- 8H-SiC, [11-20] axis strained by +1.5%, remaining dimensions unchanged: HSE06 computed band-gap energy 2.57 eV [experimental value: unstrained SiC (8H, P63mc): band gap 2.86 eV (indirect, exciton gap)]
- Li7Au2N3 [R-3m]: PBE minimum optical phonon frequency ω_min at the Γ point (imaginary modes negative) -174.0 cm^-1
- CdZn3S3Se [P3m1]: vdW-DF computed smallest direct gap 1.220 eV
- MgS [P3m1], (0001) plane strained biaxially by -1%: r2SCAN static dielectric constant ε_0 6.2 [experimental value: unstrained MgS (rock salt, Fm-3m): static permittivity 11]